Calculated properties

optB88-vdW//rev-vdW-DF2 gives the reaction MoO2(acac)2* + O* → MoO2(CH3C(O)CHC(CH2)O)(acac)* + OH* on Mo(321) precovered with 7.8 O per nm² (1.67 nm² cell, acac: acetylacetonate) (remark: the same calculation in rev-vdW-DF2 missed its lab check on clean surfaces' barriers; the layer rearranges into a higher form than its reference, and a lower one may exist; no saddle, and the path may rise further) an energy barrier of the proposed pathway from the isolated adsorbed reactants of 1.43 eV. optB88-vdW//rev-vdW-DF2 predicts that the reaction SiI* + H* → HI* + Si* on Mo/Si-terminated tetragonal MoSi2(110) (remark: the same calculation in rev-vdW-DF2 missed its lab check; no saddle was found on the path) has an energy barrier of the proposed pathway from the isolated adsorbed reactants of 1.56 eV.